DFT results

crystal & space group & system & functional & result \\
\hline
Al2PAs & P-4m2 & +2.4% uniaxial strain along [001], other dimensions held & r2SCAN & mean distance to the nearest neighbour 2.419 Å; shortest distance from As to its first shell of neighbours 2.460 Å; longest distance from As to its first shell of neighbours 2.460 Å \\
InSnS₃ & No. 162 & - & HSE06+D3(BJ) & lowest optical phonon at the zone centre (negative if imaginary) 56.73 cm⁻¹ \\
TaIrRhAl & I-4m2 & - & optB88-vdW & density of states within about 0.2 eV of the Fermi level 0.406 states/eV per atom; mean Fermi velocity 3.449 10⁵ m/s \\
PdPt₅Ge₃ & No. 38 & - & PET-OMat-S (machine-learned potential) & volume 15.9 Å³/atom \\
MgYAu2Hg2 & P-3m1 & on the lattice of MgYAu2Zn2 & HSE06 & lowest optical phonon at the zone centre (negative if imaginary) 38.14 cm⁻¹ \\
TiTa₂Nb₃ & No. 123 & uniaxial strain ∥ [110]: -1.5% & HSE06 & lowest optical phonon at the zone centre (negative if imaginary) 36.52 cm⁻¹ \\
AlZn₃ & No. 166 & (0001) plane strained biaxially by +3%, remaining dimensions unchanged & PBEsol & density of states within about 0.2 eV of the Fermi level 0.293 states/eV per atom; mean Fermi velocity 13.91 10⁵ m/s; mean in-plane stress, positive in tension 4.728 GPa \\
ordered In₀.₅Ga₀.₅Ni & No. 123 & - & HSE06 & calculated band gap 0.00 eV \\